We ran r²SCAN on cleavage along the (101) plane of monoclinic gallium oxide [C2/m] (β-gallia structure, lattice parameters b < c < a, monoclinic angle 104°, corrugated surfaces interpenetrating by 1.27 Å, gallium termination on each) (remark: this cut was chosen for its relaxed work, and a flat one may break fewer bonds) and found that its rigid decohesion energy at an opening of 0.15 Å is 0.257 J m⁻², its rigid decohesion energy at an opening of 0.3 Å is 0.820 J m⁻², its rigid decohesion energy at an opening of 0.45 Å is 1.485 J m⁻², its rigid decohesion energy at an opening of 0.6 Å is 2.150 J m⁻², its rigid decohesion energy at an opening of 0.8 Å is 2.952 J m⁻² and its rigid decohesion energy at an opening of 1.05 Å is 3.767 J m⁻².
When diene decoordination Ru(dmbd)(CO)$_3$* → Ru(CO)$_3$* + dmbd* on CO-covered Ru(0001) (3.8 nm⁻²) (1.59 nm² cell, dmbd: 2,3-dimethylbutadiene) is calculated with harmonic transition-state theory on optB88-vdW//rev-vdW-DF2 (remark: the same calculation in rev-vdW-DF2 missed its lab check on clean surfaces' barriers; a ligand is bound by another atom than usual; an adsorbed state may be short-lived; the barrier may be far too high, as the top wasn't joined to the reactant; no saddle, as the path falls straight to the products; may be too fast, as any rise to the separated fragments isn't counted), the base-10 logarithm of the forward reaction rate constant in s⁻¹ at 200 °C is 5.9, the base-10 logarithm of the forward reaction rate constant in s⁻¹ at 300 °C is 7.3 and the base-10 logarithm of the forward reaction rate constant in s⁻¹ at 400 °C is 8.2.
We ran r²SCAN on an In atom (bonded to 4 O; 3.60 Å from the defect) at interstitial H (charge -1; as H on metal; nearest metals Ga at 1.6 Å, Ga at 1.8 Å, Ga at 2.8 Å, In at 3.0 Å and Ga at 3.2 Å) in amorphous InGaZnO_x (In/Ga/Zn molar ratio 1/2/1) (remark: not checked against measurements; a learned potential made the glass; usually not the lowest form at this charge; without the cell's charged background, about 0.2 eV higher per unit of positive charge; with the core hole its sign may differ) and found that its initial-state ΔBE(In 1s) vs. the In mean in the defect-free film is -0.32 eV and its In 1s BE shift (initial state only, same atom, defective minus pristine) is -0.03 eV.
We ran HSE06 on r2SCAN geometries on an In atom (neighbours O at 2.11, 2.14, 2.19, 2.21, 2.33 and 2.45 Å; nearest metal Ga at 3.04 Å; 4.19 Å from the defect) at an O vacancy holding one H (charge 0; as H on metal; the missing O was bonded to 2 Ga and 1 Zn; nearest metals Ga at 1.8 Å, Ga at 1.9 Å, Zn at 2.1 Å, Zn at 3.5 Å and In at 3.7 Å) in amorphous InGaZnO_x (In/Ga/Zn molar ratio 1/4/1) (remark: a learned potential made the glass; it may ionize in a larger cell; this form is never the stable one in HSE06) and found that its s-like net spin within the atom's PAW radius is 0.002 electrons, its p-projected spin density integrated over the atomic PAW sphere is 0.000 electrons and its d-orbital spin population in the atom's PAW sphere is 0.000 electrons.
When Zn on Al's site next to a vacancy of Al in wurtzite AlN [P63mc] (net spin 3 μB at charge +1 and 2 μB at charge 0) is calculated with DD-r2SCAN (remark: the same atoms are lower as another defect; the spin is unsure; may be a broken-symmetry spin state; such values missed their lab check), the reorganization energy in charge state +1, from the optimized geometry of charge state 0 is 0.71 eV, the HR factor, q = +1, starting at the q = 0 geometry is 18, the 1D effective phonon energy ħΩ, charge +1, +1/0 CCD is 31 meV, the reorganization energy in charge state 0, from the optimized geometry of charge state +1 is 0.90 eV, the HR factor, q = 0, starting at the q = +1 geometry is 19 and the 1D effective phonon energy ħΩ, charge 0, +1/0 CCD is 41 meV.
We ran HSE on a Si vacancy near the Si$_4$O$_5$N$_2$/Si(001) interface (d = 3.4 Å into Si from interface 1, 4 bonded Si neighbours) (remark: one site in one model; a broken-symmetry spin state) and found that its net spin polarization N↑ − N↓ in charge state 0 is 0.00 μ_B, its minimum silicon–silicon separation across the vacancy in the 0 charge state is 2.79 Å and its Hirshfeld spin population of the most spin-polarized atom, Si, charge state 0 is 0.49 μ_B.
When the (Al$_\text{Mg}$ + V$_\text{Mg}$) complex in periclase (magnesium oxide) (net charge 0, electron spin 1/2, roughly Cs local symmetry) is calculated with HSE (remark: HSE06, which gave the structure, may spread the hole too far; its structure isn't quite that of the measured centre), the net spin magnetization summed over all Al sites is 0.00 electrons, the net spin magnetization summed over all Mg sites is -0.02 electrons and the net spin magnetization summed over all O sites is 1.02 electrons.
We ran r2SCAN+rVV10 with HSE06 band edges on interstitial O in GeAsSe [Pnna] (remark: a lower state may be missing; the guest may have taken a host atom's site) and found that its highest stable charge state is 2 e.
When the reaction Ga-O-H* + SiH3(NiPr2) → Ga-O-SiH3* + HNiPr2 (next cycle's ligand exchange; following O-H* + GaMe3 → O-GaMe2* + CH4 and then O-GaMe2* + H2O → O-GaMe(OH)* + CH4 and then O-GaMe(OH)* + H2O → O-Ga(OH)2* + CH4; the grafted Ga is bonded to one O and one OH of the surface) on α-cristobalite SiO$_2$(101) slab with 4.9 single Si–OH groups per square nanometer of surface (simulation cell of area 1.63 nm²) is calculated with HSE06-D3(BJ)//r2SCAN+rVV10 with a ωB97M-V cluster correction (remark: not checked against measurements; the reference surface relaxed to a lower form; the starting fragment isn't quite the equation's), the reactant E$_{ad}$ (negative for exothermic adsorption) is -0.92 eV, the ΔE from infinitely separated reactants to infinitely separated products is -0.64 eV, the energy of reaction with all products still adsorbed, relative to the isolated reactants is -1.06 eV and the desorption energy of the gaseous byproduct is 0.42 eV.
When a Ga atom (neighbours O at 1.90, 1.98, 2.00 and 2.04 Å; H at 1.57 Å; nearest metal Ga at 2.89 Å; 1.57 Å from the defect) at interstitial H (charge -1; as H on metal; nearest metals Ga at 1.6 Å, Ga at 2.5 Å, Ga at 2.9 Å, Ga at 3.0 Å and Ga at 3.2 Å) in amorphous gallium-zinc oxide (2:1 Ga:Zn) is calculated with LAK on r2SCAN geometries (remark: such values missed their lab check; a learned potential made the glass; usually not the lowest form at this charge), the ⁷¹Ga quadrupole coupling C_Q (eQV_zz/h) is -33.5 MHz and the electric field gradient asymmetry parameter is 0.81.
When an ordered alloy with Ta substituting for 1 of 16 Mo atoms in molybdenum [Im$\bar{3}$m] (neutral Mo$_{15}$Ta supercell, space group Pm-3m) is calculated with r²SCAN, the mean lattice parameter ⟨a⟩ (host-cell basis) is 3.160 Å.
We ran ωB97M-V//ωB97X-D3(BJ) on the initial complex formed between Ta(OH)$_3$I$_2$ and H$_2$O in the gas phase before protolytic cleavage to Ta(OH)$_4$I and HI (singlet state) (remark: not checked against measurements) and found that its ΔH_298 with respect to the isolated reactants is -67.7 kJ mol⁻¹.
When the (Sr$_\text{Hf}$ + Ta$_\text{Hf}$) complex in m-hafnium oxide (charge -2, spin 1/2, about C1 symmetry, nucleus: O with 3 Hf at 2.06 to 2.33 Å and 1 Ta at 2.29 Å, 2.29 Å from the atom with the most spin) is calculated with DD-PBE0 on HSE06 geometries, the ¹⁷O A$_{iso}$ is -0.35 MHz, the ¹⁷O anisotropic hfi parameter (A∥ − a)/2 is -3.52 MHz and the atomic spin population (Voronoi partitioning) is 0.037 electrons.
When the gas-phase dissociative ionization e⁻ + W(CO)4(NMe3) → W(CO)3(NMe3)⁺ + CO + 2 e⁻ is calculated with B2GP-PLYP-D3(BJ)//ωB97X-D3(BJ) (remark: not checked against measurements), the thermodynamic threshold (T = 0 K) is 8.88 eV.
We ran r2SCAN ΔSCF on the Ru$_\text{i}$ defect in hexagonal gallium nitride (charge 0, atom: Ga with 3 N at 1.89 to 2.16 Å and 1 Ru at 2.25 Å, 2.2 Å from the defect) (remark: such values missed their lab check, which had only other elements; the ground state's spin is unsure) and found that its Ga 2p core-electron binding energy shift (ΔCEBE) relative to the pristine lattice is -0.19 eV, its initial-state contribution to the Ga 2p core-level shift relative to the perfect crystal is 0.19 eV and its screening contribution to the Ga 2p binding-energy shift with respect to the pristine crystal is -0.38 eV.
When the reaction Al* + 3 F* + Hacnac(g) → Al vacancy + AlF2(acnac)(g) + HF(g) (acnac = 4-iminopent-2-en-2-olate) at a top Al atom (originally bonded to 3 F and 3 O) on (0001) surface of fluorinated α-Al$_2$O$_3$, 10.2 F atoms/nm² (reconstructed surface, 1.37 nm² cell) is calculated with HSE06-D3(BJ)//r2SCAN+rVV10 (remark: r2SCAN+rVV10 missed its lab check on which materials etch; the surface has many rebuilt forms, and lower ones may exist), the ΔE$_{overall}$ per atom removed is 3.47 eV.